First-principles data

Task: estimate the transition-state theory on HSE06-D3(BJ)//r2SCAN+rVV10 result for tricarbonyl(cycloheptatriene)molybdenum adsorbed on amorphous SiO₂ surface bearing 4.1 OH groups per nm² (1.45 nm² surface unit cell, gas-phase pressure of 10 Pa) (remark: not checked against measurements; one patch of a glass that a learned potential made; the slab has a lower form).
Answer: base-10 logarithm of the equilibrium fractional coverage of the intact adsorbate at 250 °C, without reactions -3.9